Formula; Symmetry; System; Functional; Computed band-gap energy [eV]; experimental value
In2Al4AsSb5; P3m1; -; BLYP; 0.00; -
rock-salt BaTe; Fm-3m; at 2 GPa; B3PW91; 2.25; -
BaGa2Pt3; No. 191; -; LAK; 0.00; -
S2Se4Zr3; No. 156; -; r²SCAN+rVV10; 0.64; -
Au4AgIn; C2/m; +1.6% uniaxial strain along [001]; DFT (PBEsol); 0.00; -
Al2InN5Sc2; No. 160; -; r2SCAN meta-GGA; 1.26; -
BrI3In4O4; No. 8; -; HSE06+D3(BJ); 1.97; -
AlAs4Ga2In; No. 25; +2.4% biaxial strain in the (100) plane; HSE06 hybrid DFT; 0.84; -
ZnAlAsSe; R3m; -; DFT-LDA; 1.38; -
Zn6MgS6Se; R3m; -; r2SCAN meta-GGA; 2.29; -
barium titanate; No. 148; -; HSE06 hybrid DFT; 5.27; BaTiO3 (perovskite): band gap 3.2 eV (approximate, undoped)
CMo2N2Nb2; No. 44; -; optB86b-vdW; 0.00; -
AgSe2Y; No. 164; -; HSE06 hybrid DFT; 1.72; -
AlAs4BIn2; No. 38; -; optB88-vdW; 0.00; -
AsCdPt5; No. 123; on the lattice of CdPt5P; HSE06 hybrid DFT; 0.00; -
CdHgSe4Zn2; No. 111; +4.5% shear strain between [110] and [001]; MS-B86bl; 0.54; -